Calculations on the (21-30) surface of GdCd3 (space group P63/mmc) with r²SCAN yield a surface formation energy of 0.93 J/m2.

Calculations on La27Pt17Pb (space group P1) with r²SCAN yield a formation energy from the elements of -1.02 eV atom⁻¹.

With r²SCAN, we obtain for HoNbB4 (space group P6/mmm) an atomic volume of 10.3 Å³/atom.

Calculations on Ba2GaN (space group Cmcm) with r²SCAN yield a net magnetization of 0.00 μB per atom.